Calculated properties

Crystal & Case & Method & Remark & Result \\
\hline
zb-AlN:Ca,Hf with Ca on 12.5% and Hf on 12.5% of cation sites & stress-free, one quasi-random Al36Ca6Hf6N48 cell & r²SCAN+rVV10 & - & average QTAIM atomic charge of Al 2.48 e; average QTAIM atomic charge of Hf 2.28 e; average QTAIM atomic charge of Ca 1.42 e; average QTAIM atomic charge of N -2.32 e \\
zinc blende Al0.75Sc0.25N with P on 8.33% of the anion sites & stress-free, one quasi-random Al36Sc12P4N44 cell & r²SCAN+rVV10 & - & average QTAIM atomic charge of Al 2.46 e; average QTAIM atomic charge of Sc 1.88 e; average QTAIM atomic charge of N -2.33 e; average QTAIM atomic charge of P -2.23 e \\
vacancy-compensated monoclinic P21/c HfO$_2$ (12.5 cation% Al, 3.12% of O sites vacant) with the dopants in successively filled adjacent cation layers perpendicular to [010] of the polar phase & stress-free, Hf28Al4O62 cell & r²SCAN+rVV10 & - & average QTAIM atomic charge of Al 2.59 e; average QTAIM atomic charge of Hf 2.72 e; average QTAIM atomic charge of O -1.40 e \\
Hf-substituted wurtzite AlN (cation-site fraction 12.5%) with compensating cation vacancies (cation-site fraction 4.17%) & stress-free, one quasi-random Al40Hf6N48 cell & r²SCAN+rVV10 & - & average QTAIM atomic charge of Al 2.50 e; average QTAIM atomic charge of Hf 2.35 e; average QTAIM atomic charge of N -2.38 e \\
tetragonal (P42/nmc) ZrO2 with Al on 6.25% of the cation sites and compensating vacancies on 1.56% of the O sites & clamped to the polar phase's (001) plane at +1% biaxial strain, in its own lowest orientation, one quasi-random Zr30Al2O63 cell & r²SCAN+rVV10 & the tetragonal cell is distorted, and is tetragonal only on average & average QTAIM atomic charge of Al 2.59 e; average QTAIM atomic charge of Zr 2.69 e; average QTAIM atomic charge of O -1.36 e \\
gadolinium-doped AlN, hexagonal BN-like polymorph with planarity enforced, 33.3% cation-site doping & clamped to the wurtzite phase's (0001) plane at -1% biaxial strain, one quasi-random Al32Gd16N48 cell & r²SCAN+rVV10 & - & average QTAIM atomic charge of Al 2.48 e; average QTAIM atomic charge of Gd 1.86 e; average QTAIM atomic charge of N -2.27 e \\
layered hexagonal (held flat) AlN with Cr on 41.7% of the cation sites & stress-free, one quasi-random Al28Cr20N48 cell & r²SCAN+rVV10 & an electronic state is unsure & average QTAIM atomic charge of Al 2.52 e; average QTAIM atomic charge of Cr 1.58 e; average QTAIM atomic charge of N -2.13 e \\
wurtzite AlN with Ca on 8.33% of the cation sites and Sn on 8.33% of the cation sites & stress-free, one quasi-random Al40Ca4Sn4N48 cell & r²SCAN+rVV10 & - & average QTAIM atomic charge of Al 2.49 e; average QTAIM atomic charge of Ca 1.43 e; average QTAIM atomic charge of Sn 2.04 e; average QTAIM atomic charge of N -2.37 e \\